{"formula": "amorphous In-Zn-O with In:Zn = 1:3", "case": "O atom (bonded to 5 Zn; to 4 Zn without the defect; 2.47 Å from the defect) at an O vacancy holding one H (charge -1; as H on metal; the missing O was bonded to 1 In and 3 Zn; nearest metals Zn at 1.3 Å, In at 2.0 Å, Zn at 2.1 Å, Zn at 2.3 Å and Zn at 3.1 Å)", "xc": "HSE06 on r²SCAN geometries", "remark": "such values missed their lab check; a learned potential made the glass; it may ionize in a larger cell; metals trap two of the electrons, and in HSE06 such forms are almost never as stable as charge +1", "electric quadrupole coupling constant C_Q of the O-17 nucleus [MHz]": -3.08}
{"formula": "amorphous multicomponent oxide with In, Ga and Zn cations in a mole ratio of 1:3:2", "case": "In atom (with a share of the trapped electrons; neighbours O at 2.07, 2.19 and 2.20 Å; nearest metal Ga at 2.54 Å; 2.72 Å from the defect) at interstitial H (charge -1; as a hydroxyl; nearest metals Ga at 2.4 Å, Ga at 2.7 Å, Ga at 2.7 Å, In at 2.7 Å and In at 2.8 Å)", "xc": "HSE06 on r²SCAN geometries", "remark": "such values missed their lab check, which had only other elements; a learned potential made the glass; metals trap two of the electrons, and in HSE06 such forms are almost never as stable as charge +1", "¹¹⁵In nuclear quadrupole coupling constant (C_Q) [MHz]": -481, "asymmetry parameter of the nuclear quadrupole interaction": 0.05}